Compound & System & Method & Remark & Adsorption energy (negative if bound) [eV] \\
\hline
Si(OEt)4 adsorbed on chlorinated rutile TiO2(110), with 2.6 terminal Cl and 2.6 bridging Cl per nm² & undissociated, 0.87 molecules/nm² & HSE06-D3//r2SCAN+rVV10 & not checked against measurements; depends on the slab's thickness & -1.23 \\
RuO$_{4}$ adsorbed on germanium (100)-(2×1) terminated with one H per dimer atom & undissociated, 0.78 molecules/nm² & RPBE-D3//r2SCAN+rVV10 & not checked against measurements; the gap nearly closes, so it's sensitive to the cell and method; at best metastable, as a reacted form is lower in r2SCAN+rVV10 & -0.64 \\